At the DFT-PBEsol level, ScRuGa5 (P4/mmm, no. 123) shows an E_f of -0.5 eV/atom.

According to DFT (LDA), TaPd (P4/mmm, no. 123) (remark: without LO-TO splitting) has a highest phonon wavenumber at q = 0 (without LO–TO splitting) of 186 1/cm.